{"compound": "KO3Sn2Tl", "space_group": "Cm", "method": "DFT (r2SCAN)", "density [g/cm³]": 5.73, "cohesive energy [eV/atom]": 3.89}
{"compound": "BiIPt", "space_group": "P-3m1", "system": "nonmagnetic calculation", "method": "r2SCAN+D4", "density [g/cm³]": 10.13, "states at Fermi level [per eV per atom]": 0.322}
{"compound": "Ba2P2Se6 (barium hexaselenohypodiphosphate)", "space_group": "P2_1/c", "method": "r2SCAN+rVV10", "density [g/cm³]": 4.70, "energy above competing phases [meV/atom]": -72, "cohesive energy [eV/atom]": 3.99}
{"compound": "HfTiGa2", "space_group": "P4/mmm", "method": "DFT (PBE)", "density [g/cm³]": 8.85, "energy above competing phases [meV/atom]": 84, "cohesive energy [eV/atom]": 4.64, "states at Fermi level [per eV per atom]": 0.70}
{"compound": "Ni9P5Sr", "space_group": "P6_3/mmc", "method": "DFT (r2SCAN)", "density [g/cm³]": 6.63, "energy above competing phases [meV/atom]": -33, "cohesive energy [eV/atom]": 4.74, "states at Fermi level [per eV per atom]": 0.54}
{"compound": "Ba3CdIn2", "space_group": "P-3m1", "method": "DFT (r2SCAN)", "density [g/cm³]": 5.42, "energy above competing phases [meV/atom]": 32, "cohesive energy [eV/atom]": 2.47, "states at Fermi level [per eV per atom]": 0.69}
{"compound": "LaSbTe", "space_group": "I4/mmm", "method": "r2SCAN+rVV10", "density [g/cm³]": 6.92, "energy above competing phases [meV/atom]": 15, "cohesive energy [eV/atom]": 4.66, "states at Fermi level [per eV per atom]": 0.20}
{"compound": "BrGe2", "space_group": "P-3m1", "method": "r2SCAN+D4", "density [g/cm³]": 4.57, "energy above competing phases [meV/atom]": 22}
{"compound": "MoPZr", "space_group": "P-62m", "method": "DFT (r2SCAN)", "density [g/cm³]": 7.57, "energy above competing phases [meV/atom]": -33, "cohesive energy [eV/atom]": 5.97, "states at Fermi level [per eV per atom]": 0.40}
{"compound": "K2NiF4-type cesium tetrachlorocadmate", "space_group": "I4/mmm", "method": "r2SCAN+rVV10", "density [g/cm³]": 3.74, "energy above competing phases [meV/atom]": -2, "cohesive energy [eV/atom]": 3.17}
{"compound": "F4HgPb", "space_group": "P4/mmm", "method": "DFT (r2SCAN)", "density [g/cm³]": 8.57, "cohesive energy [eV/atom]": 3.22}
{"compound": "Hf2TaNiH4", "space_group": "P4/mmm", "method": "DFT (r2SCAN)", "density [g/cm³]": 12.38, "energy above competing phases [meV/atom]": 148, "cohesive energy [eV/atom]": 4.66, "states at Fermi level [per eV per atom]": 0.36}
{"compound": "IrP6Pd", "space_group": "C2/m", "method": "DFT (r2SCAN)", "density [g/cm³]": 6.05, "energy above competing phases [meV/atom]": 73, "cohesive energy [eV/atom]": 4.43, "states at Fermi level [per eV per atom]": 0.33}
{"compound": "half-Heusler PdSbSc", "method": "DFT (r2SCAN)", "density [g/cm³]": 7.08, "energy above competing phases [meV/atom]": -191}
{"compound": "Ba4N2IBr", "space_group": "R-3m", "method": "r2SCAN+rVV10", "density [g/cm³]": 5.42, "energy above competing phases [meV/atom]": 0, "cohesive energy [eV/atom]": 4.08}
{"compound": "ThBN", "space_group": "Cmcm", "method": "r2SCAN+rVV10", "density [g/cm³]": 10.63, "cohesive energy [eV/atom]": 7.22, "states at Fermi level [per eV per atom]": 0.256}
{"compound": "Bi2La4O10SSe2", "space_group": "Pc", "method": "DFT (r2SCAN)", "density [g/cm³]": 6.40, "cohesive energy [eV/atom]": 5.54}
{"compound": "LaCuO3", "space_group": "Pm-3m", "method": "DFT (r2SCAN)", "density [g/cm³]": 7.34, "cohesive energy [eV/atom]": 5.52}
{"compound": "K2TeI2Cl4", "space_group": "Pnnm", "method": "r2SCAN+rVV10", "density [g/cm³]": 2.97, "energy above competing phases [meV/atom]": 95, "cohesive energy [eV/atom]": 2.60}
{"compound": "Al4CoScSi", "space_group": "P4/mmm", "method": "DFT (PBEsol)", "density [g/cm³]": 3.71, "states at Fermi level [per eV per atom]": 0.30}
{"compound": "O4S2Zn2", "space_group": "Cc", "method": "DFT (r2SCAN)", "density [g/cm³]": 3.61, "cohesive energy [eV/atom]": 3.89}
{"compound": "ZnTe (zinc telluride)", "space_group": "P6_422", "measured": "ZnTe (F-43m): cohesive energy 2.28 eV per atom (heats of formation); ZnTe (zincblende, F-43m): density 5.6 g/cm³ (300 K)", "method": "DFT (r2SCAN)", "density [g/cm³]": 6.18, "energy above competing phases [meV/atom]": 161, "cohesive energy [eV/atom]": 2.28}
{"compound": "HfRhSi", "space_group": "Pnma", "method": "DFT (PBEsol)", "density [g/cm³]": 11.13, "states at Fermi level [per eV per atom]": 0.68}
{"compound": "BaGeMg2Sn", "space_group": "I4mm", "method": "DFT (r2SCAN)", "density [g/cm³]": 4.62, "cohesive energy [eV/atom]": 3.08, "states at Fermi level [per eV per atom]": 0.194}